DFT results

Within DFT (r2SCAN), the (001) surface of Ti3CN2 [Immm] (9.0 Å film) is found to have a work function of 2.91 eV.
The (010) surface of HfW2TiO8 [Cmmm] (6.9 Å film) was studied in DFT (r2SCAN), where its work function equals 5.21 eV.
the MnFeNi2(100) surface [I-4m2] (5.2 Å slab) was studied in DFT (LDA) (remark: not the ground state; doubtful), where its work function equals 4.95 eV.
the FeNiB2(010) surface [Pmc21] (3.9 Å slab) was studied in DFT-PBE (remark: doubtful), where its work function equals 5.21 eV.
Within PBE+rVV10L, the NbGe2(0001) surface [P6222] (4.5 Å slab) is found to have a work function of 4.34 eV.
Within DFT (LDA), the hcp Zn(10-10) surface [P63/mmc] (9.1 Å slab) is found to have a work function of 4.57 eV. Experimentally, Zn (hcp, P63/mmc) has a work function of 4.3 eV.
Within DFT-PBE, the (111) surface of Mn [Fm-3m] (14.0 Å film) (remark: doubtful) is found to have a work function of 5.17 eV. Experimentally, Mn (bcc) has a work function of 4.1 eV.
Within r2SCAN+SOC, the PtPdSi2(010) surface [Pmc21] (6.0 Å slab) is found to have a work function of 4.99 eV.
Within DFT (r2SCAN), the fluorite-type Al2Cu(110) surface [Fm-3m] (16.4 Å slab) is found to have a work function of 4.62 eV.
the AuCu2Sn(100) surface [Ama2] (8.7 Å slab) was studied in DFT-PBEsol, where its work function equals 4.59 eV.
Within DFT-PBEsol, the fcc Pd(001) surface (9.8 Å slab) is found to have a work function of 5.17 eV. As measured, Pd (Fm-3m) has a work function of 5.12 eV (given as chemical potential of solid metal).
the ZrVWC2(11-20) surface [R3m] (9.3 Å slab) was studied in DFT (LDA), where its work function equals 3.79 eV.
A (100) film of SrAl4 (about 11 Å thick, with Sn for the outermost Al) was studied in DFT-PBEsol, where its work function equals 3.87 eV.
Within PBE+D3(BJ), the (0001) surface of trigonal Te [P3121] (9.9 Å film) is found to have a work function of 4.38 eV. Experimentally, Te (P3121) has a work function of 4.73 eV (thermal work function).
A sheet of WHfSTe3 was studied in DFT (r2SCAN) (remark: doubtful), where its work function equals 5.02 eV.
the NbWCr2N2(100) surface [P4/nmm] (9.0 Å slab) was studied in DFT (r2SCAN) (remark: doubtful), where its work function equals 4.21 eV.